Calculated properties

Within WC, the (1 0 0) surface plane of TiNbO4 (I-4m2) (d_slab = 5.9 Å) is found to have a density of states within about 0.2 eV of the Fermi level of 0.391 states/eV per atom, a spin polarisation near the Fermi level of 17.44 % and a largest spin moment on one atom of 0.247 μB. 1T-TiTe2 (P-3m1) was studied in r2SCAN, where its density of states within about 0.2 eV of the Fermi level equals 0.419 states/eV per atom and its mean Fermi velocity equals 4.051 10⁵ m/s. Within PBE+D3(BJ), a sheet of HfZrSe2Te2 (C2/m) (2 ML) is found to have a density of states within about 0.2 eV of the Fermi level of 0.189 states/eV per atom. The (11-20) surface plane of rhombohedral bismuth (R-3m) (d_slab = 9.0 Å) was studied in PBEsol (remark: doubtful), where its density of states within about 0.2 eV of the Fermi level equals 0.266 states/eV per atom.